First-principles data

PBEsol gives Mo$_4$Ti (space group R-3m, No. 166) a volume of 15.3 Å³ per atom.
BEEF-vdW predicts that Ba$_2$Nb$_2$O$_7$ (space group C2/m, No. 12) has a volume of 21.1 Å³ per atom.
optPBE-vdW predicts that CmCo$_2$ (space group Fd-3m, No. 227) (remark: not the ground state) has a volume of 15.3 Å³ per atom.
HSE06 gives CdZn3Se4 (space group R3m) (+2.4% biaxial strain in the (11-20) plane) a volume of 25.3 Å³ per atom.
SCAN+rVV10 gives BrF$_3$Na$_4$ (space group Pm-3m, No. 221) a volume of 16.3 Å³ per atom.
LDA gives IrCu2Ga (space group P4/mmm) a volume of 12.4 Å³ per atom.
r2SCAN gives Al$_2$PSb (space group R3m, No. 160) (+0.75% uniaxial strain along [0001]) a volume of 24.9 Å³ per atom.
LDA gives AsB$_3$N$_2$ (space group R32, No. 155) a volume of 12.7 Å³ per atom.